Within PBEsol on HSE06 geometries, the F_O-Hf_Zr associate in monoclinic zirconium(IV) oxide [P21/c, #14] (charge 0, spin 1/2, on the O site with 3 Zr at a mean 2.09 Å, about C1 symmetry, nucleus: Zr with 7 O at 2.09 to 2.28 Å, 3.37 Å from the atom with the most spin) (remark: hardly checked against measurements for such a metal; much of the isotropic part may be the PAW potential's error; the isotropic part is numerically unsure by about 3 MHz; the orbital term is left out, and may be large; the isotropic part lacks core polarization) is found to have a ⁹¹Zr Fermi contact term A_iso of 14.8 MHz.

The C_O-Zr_Hf associate in monoclinic hafnium(IV) oxide (charge +3, spin 1/2, on the O site with 3 Hf at a mean 2.08 Å, about C1 symmetry, nucleus: Zr with 6 O at 2.01 to 2.22 Å and 1 C at 2.63 Å, part of the defect, 2.63 Å from the atom with the most spin) was studied in DD-PBE0 on HSE06 geometries (remark: the isotropic part is numerically unsure by about 3 MHz; the isotropic part lacks core polarization), where its ⁹¹Zr Fermi contact term A_iso equals 3.79 MHz.

The Al_Zr-F_O associate in ordered Hf0.5Zr0.5O2 [Pc, #7] (polar orthorhombic phase, Hf and Zr in alternate (001) planes, charge +1, spin 1/2, on the O site with 2 Hf and 1 Zr at a mean 2.11 Å, about C1 symmetry, nucleus: Zr with 7 O at 2.08 to 2.26 Å, 3.6 Å from the atom with the most spin) was studied in DD-PBE0 on HSE06 geometries (remark: a lower, rearranged state exists; the isotropic part is numerically unsure by about 3 MHz; the isotropic part lacks core polarization), where its ⁹¹Zr Fermi contact term A_iso equals 5.21 MHz.

A vacancy of O next to interstitial H in ZrSiO4 [I41/amd] (charge -2, spin 1/2, about C1 symmetry, nucleus: Zr with 1 H at 2.02 Å and 7 O at 2.11 to 2.33 Å, 3.15 Å from the atom with the most spin) was studied in r2SCAN on HSE06 geometries (remark: hardly checked against measurements for such a metal; much of the isotropic part may be the PAW potential's error; the isotropic part is numerically unsure by about 3 MHz; the orbital term is left out, and may be large; the isotropic part lacks core polarization; in a test radical the isotropic part was over 25% off the all-electron value), where its ⁹¹Zr Fermi contact term A_iso equals -13.1 MHz.